Calculated properties

PbO, sheet, +1% biaxial strain in its plane by PBE → mean distance to the nearest neighbour 2.361 Å, height between the outermost atoms 2.364 Å, shortest distance from O to its first shell of neighbours 2.361 Å, longest distance from O to its first shell of neighbours 2.361 Å
TaNb3V2N6 (P3m1), +1.5% biaxial strain parallel to (0001), zero out-of-plane strain by r2SCAN → mean distance to the nearest neighbour 2.188 Å, shortest distance from Ta to its first shell of neighbours 2.222 Å, longest distance from Ta to its first shell of neighbours 2.224 Å